Simulation summary

When monoclinic magnesium niobate (P2<sub>1</sub>/c) is calculated with DFT (PBEsol), the hole mass (harmonic mean over directions) is 3.329 m_e and the energy relative to the Pbcn order is 36.99 meV/atom. We ran DFT (PBE) on cubic niobium (Im-3m) and found that its density of states within about 0.2 eV of the Fermi level is 1.454 states/eV per atom and its mean Fermi velocity is 5.812 10⁵ m/s. We ran DFT-LDA on tetragonal In<sub>3</sub>GaTe<sub>4</sub> (I422) (biaxial ε<sub>∥</sub> = +0.75%, (001) plane) and found that its volume is 28.7 Å³ per atom. We ran DFT (PBEsol) on tetragonal SnSi<sub>4</sub>C<sub>5</sub> (I-4) and found that its hole mass (harmonic mean over directions) is 0.475 m_e. We ran MACE-MPA-0 (machine-learned potential) on rhombohedral La<sub>4</sub>Zr<sub>3</sub>O<sub>12</sub> (R-3) (biaxial ε<sub>∥</sub> = -0.5%, (0001) plane) and found that its energy relative to the unstrained cell is 0.676 meV/atom and its mean in-plane stress, positive in tension is -1.533 GPa. When SmPd2Al2 (No. 139) is calculated with SevenNet-0 (machine-learned potential) (remark: doubtful: it relaxed to a cell whose proportions differ from the given one's by over 8%), the volume is 19.3 Å³ per atom. In the lab, AgIn2 (C16, I4/mcm) shows a band gap of 0 eV (a metal, no gap). When rhombohedral AgIn<sub>2</sub> (R3m) is calculated with PBE+D3(BJ)+SOC, the calculated band gap is 0.00 eV. When monoclinic YSc<sub>2</sub>AlN<sub>4</sub> (C2) (biaxial ε<sub>∥</sub> = -1.5%, (100) plane) is calculated with DFT (PBEsol), the energy relative to the unstrained cell is 7.881 meV/atom and the mean in-plane stress, positive in tension is -7.395 GPa.